With r2SCAN, we obtain for Y2AgAl8 in P4/mmm an electrons per atom (filled shells, Y 4d) of 2.7, a band centre from the Fermi level (filled shells, Y 4d) of -2.67 eV, an electrons per atom (filled shells, Ag 4d) of 9.6, a band centre from the Fermi level (filled shells, Ag 4d) of -7.02 eV, an electrons per atom (filled shells, Al 3p) of 2.1 and a band centre from the Fermi level (filled shells, Al 3p) of -3.53 eV.
Calculations on GaZnSc4 in C2/m with r2SCAN yield a volume of 20.8 Å³ per atom.
With r²SCAN shifted to the HSE06 gap, we obtain for AgAl5Se8 in C2 a refractive index at long wavelengths of 2.38, an electronic permittivity of 5.69, a refractive index at 589 nm of 2.52, a birefringence at long wavelengths of 0.013, a birefringence at 589 nm of 0.023 and an onset of direct absorption at 1 per μm of 2.77 eV.
Calculations on Au2Ca5Sb in I4/mcm with r2SCAN (remark: metallic, and in good metals electrons carry most of the heat) yield a bulk over shear modulus of 2.00, a longitudinal sound speed of 3.56 km/s, a transverse sound speed of 1.95 km/s, a mean sound speed of 2.17 km/s, a Debye temperature of 211 K and a minimum lattice thermal conductivity of 0.44 W/(m K).
Calculations on Sn2IrRuSr in P4/nmm with r2SCAN yield an interband ε2 (3 eV) of 8.1 and an interband ε2 (5 eV) of 5.9.
Calculations on PuScAcO6 in P-31c with r²SCAN+U yield a field gradient Vzz (Sc) of 1.29 ×10²¹ V/m², a field gradient's asymmetry (Sc) of 0.00, a quadrupole coupling size (Sc) of 6.87 MHz, a highest NQR line (Sc) of 1.47 MHz, a field gradient Vzz (Ac) of -8.92 ×10²¹ V/m² and a field gradient's asymmetry (Ac) of 0.00.
With r²SCAN+rVV10, we obtain for CoNiS4 in P2/m a mean interband ε2 from 800 to 2500 nm of 25.
Calculations on BiAu3Ba4 in I4/mmm with r2SCAN yield a unscreened plasma energy of free electrons of 2.79 eV, a least unscreened plasma energy over polarisations of 2.61 eV, a lowest plasmon of 9.12 eV, a plasmonic quality −ε1/ε2 at 633 nm of 0.08, a sunlight absorbed by an opaque piece of 55 % and a daylight through a 10 nm film of 36 %.